With WC, we obtain for TlYbF3 (space group #221) a reflectance (589 nm) of 8.500 %, an index of refraction at 589 nm of 1.127, an Im(ñ) at 589 nm of 0.635, an index of refraction at 193 nm of 1.976 and an Im(ñ) at 193 nm of 0.686. With B3LYP, we obtain for Ce2HfO6 (space group #164) (uniaxial [0001] strain of -3%) a computed smallest direct gap of 3.510 eV. In experiments on ScPb2TaO6 (perovskite), the refractive index is 2.589 (single crystal, at 457 nm, prism critical angle). Calculations on ScPb2TaO6 (space group I4/m) with DFT (PBEsol) yield a frequency of the lowest Γ-point optical mode (negative values denote imaginary frequencies) of -75.76 cm-1, a mean high-frequency relative permittivity of 6.822, a directionally averaged long-wavelength refractive index of 2.612 and a refractive index difference n_e − n_o of 0.028. With r2SCAN+SOC, we obtain for HfSnS3Te (space group #156) an average DOS within approximately ±0.2 eV of the Fermi level of 0.216 states/eV per atom. With HSE12s, we obtain for CoNi5Si3 (space group #119) an average DOS within approximately ±0.2 eV of the Fermi level of 0.197 states/eV per atom. With PET-OMat-S (machine-learned potential), we obtain for LaPdAl (space group Pnma) (remark: without LO-TO splitting) an ω_max(Γ) of 244 cm-1. Calculations on Mg3Y2CuAu (space group #1) with DFT (PBEsol) yield an average DOS within approximately ±0.4 eV of the Fermi level of 0.622 states/eV per atom and an energy relative to the Amm2 ordering of 0.809 meV atom⁻¹. With DFT (r2SCAN), we obtain for Lu2VNiO6 (space group #148) a calculated density of 8.426 g/cm³, a nearest-neighbor distance averaged over all atoms of 1.982 Å, an a of 5.421 Å, a c-axis length of 12.90 Å and an average of the 3 shortest interatomic distances from the Lu site of 2.171 Å. With DFT (PBEsol), we obtain for Rh5Ni2 (space group #139) an atomic volume of 12.7 Å^3/atom. Calculations on Hf2TiN (space group Cmmm) (on the lattice of Hf2ZrN) with DFT (r2SCAN) yield a nearest-neighbor distance averaged over all atoms of 2.231 Å and an average of the 2 shortest interatomic distances from the Ti site of 2.430 Å. Calculations on NaLiHgTe2 (space group #119) with DFT (PBEsol) yield an atomic volume of 28.2 Å^3/atom. Calculations on Rh2CoPb (space group I4/mmm) with hybrid DFT (HSE06) yield a net spin moment of 0.61 Bohr magnetons per atom. Calculations on YSc2GaN4 (space group Cm) (on the lattice of YSc2InN4) with DFT (PBEsol) yield a computed band gap E_g of 0.62 eV. Calculations on Cr3Rh4 (space group #139) (under biaxial strain of -1.5% in the (001) plane) with PET-OMat-S (machine-learned potential) yield an atomic volume of 12.9 Å^3/atom. With HISS, we obtain for MoRu3Ni2 (space group #38) (+2% axial strain along [100] at fixed cross-section) (remark: doubtful: the k-mesh, or the interpolation on it, may be too coarse) an average DOS within approximately ±0.2 eV of the Fermi level of 0.668 states/eV per atom. Calculations on Hf2RuGe (space group #11) with SevenNet-0 (machine-learned potential) yield an atomic volume of 18.4 Å^3/atom. With rev-vdW-DF2, we obtain for ZrSe2 (space group #166) an atomic volume of 25.6 Å^3/atom. Calculations on Ge2TiSiO8 (space group #47) with DFT (PBEsol) yield a direction-averaged hole mass m_h (harmonic mean) of 1.520 mₑ, a Voigt–Reuss–Hill shear modulus of 137.3 GPa, an aggregate Young's modulus Y (VRH) of 347.9 GPa, a Poisson's ratio (Voigt–Reuss–Hill average) of 0.266 and a longitudinal sound speed in the polycrystalline material of 9.140 km s⁻¹. With hybrid DFT (HSE06), we obtain for AuBiTe (space group #15) a computed smallest direct gap of 0.901 eV. Calculations on Sn2S3Se (space group #2) (under biaxial strain of -1.2% in the (001) plane) with PET-MAD-S 1.6+D3(BJ) (machine-learned potential) yield an atomic volume of 23.5 Å^3/atom. With DFT (r2SCAN), we obtain for MnCo5Ga6 (space group Cmmm) an average DOS within approximately ±0.4 eV of the Fermi level of 0.453 states/eV per atom, a spin polarization ratio near the Fermi energy of 3.44 % and a largest atomic spin magnetic moment of 3.412 μ_B. Calculations on RbBaAs (space group #189) with DFT (PBEsol) (remark: without LO-TO splitting) yield an ω_max(Γ) of 152 cm-1. With DFT (PBEsol), we obtain for PbSn2ZnS4 (space group #10) an average DOS within approximately ±0.2 eV of the Fermi level of 0.101 states/eV per atom. Calculations on Mo2Ir3Co3 (space group #6) with DFT (r2SCAN) yield an atomic volume of 13.2 Å^3/atom.